Calculated properties

vdW-DF-C09 run on Hf2Sn2PtSe10, As-for-Se substitution (site 3 of 10) in a sheet, 5% As-doped finished: work function = 5.77 eV
HSE06 run on K2PbSn2Se4 (C2/m), (010) surface, 4.2 Å film finished: mean distance to the nearest neighbour = 2.687 Å, distance between the film's outermost nuclei = 4.313 Å, shortest distance between two atoms = 2.529 Å
GGA-PBEsol run on Pt3Cu (P4/mmm, #123), (110) surface, slab thickness = 9.7 Å finished: density of states within about 0.2 eV of the Fermi level = 1.385 states/eV per atom
rev-vdW-DF2 run on Sc2Sb2Se3Te3 (Cm), sheet, 1 layer (remark: doubtful) finished: ionization potential = 5.08 eV
HSE06 run on SrMg6Al2 (P4/mmm), neutral Mg vacancy (site 1 of 3), 72-atom cell, from the pure elements (remark: doubtful: it includes the strain energy of another functional's geometry) finished: formation energy = 0.93 eV
GGA-PBEsol run on LaZn2As2, (10-11)-oriented film, approximately 10 Å thick, indexed in the ordered unit cell, with Ga on the outermost Zn sites finished: work function = 3.59 eV
r²SCAN run on Cs3RbHg4 (P1, #1) finished: formation energy = -0.25 eV per atom
r²SCAN run on WSiGe (Amm2, #38) finished: mean distance from Ge to its 10 nearest neighbours = 2.694 Å